Ag2Si (Immm) was studied in r2SCAN, where its softest optical mode frequency at q = 0 (negative if unstable) equals 51.63 cm^-1. orthorhombic Ir2PdMg3 (No. 65) was studied in HSE06, where its softest optical mode frequency at q = 0 (negative if unstable) equals 66.11 cm^-1. Within LDA, HfZrN2O (I4mm) is found to have a softest optical mode frequency at q = 0 (negative if unstable) of 162.2 cm^-1. trigonal RbCdBiI6 (No. 149) (3 GPa) was studied in PBEsol, where its softest optical mode frequency at q = 0 (negative if unstable) equals -26.49 cm^-1, its average high-frequency dielectric constant equals 5.441, its directionally averaged long-wavelength refractive index equals 2.333 and its extraordinary minus ordinary refractive index equals -0.118.